Relaxed structures from a DFT study of the aqueous cleavage of the Si-F bond of Si(OH)3-F by H3PO4; 3 further explicit waters

They can include metastable forms and fragments. Learned potentials proposed many of the starting structures.

An intermediate (1 F, 12 H, 10 O, 1 P and 1 Si atoms, singlet), relaxed in B3LYP-D4 in a continuum of water:
25
pbc="F F F"
O -1.484 -1.691 -0.024
Si -1.613 -0.051 0.263
O -1.425 1.045 -0.998
O -1.758 0.517 1.832
F -3.309 -0.079 0.051
O 1.024 1.793 -1.012
P 1.403 0.831 0.17
O 1.861 1.646 1.401
O 0.191 -0.036 0.481
O 2.642 0.014 -0.228
O 0.364 -3.02 -1.539
O 2.449 -1.498 -2.187
O -0.013 2.23 2.98
H -2.336 -2.125 -0.184
H -2.237 1.369 -1.413
H -2.675 0.636 2.122
H 0.039 1.697 -1.213
H 1.106 1.945 2.063
H 2.563 -0.609 -1.09
H -0.725 1.639 2.617
H -0.271 -2.529 -0.962
H 2.228 -1.012 -2.996
H 1.654 -2.075 -1.985
H 0.66 -3.774 -1.007
H -0.336 3.136 2.858
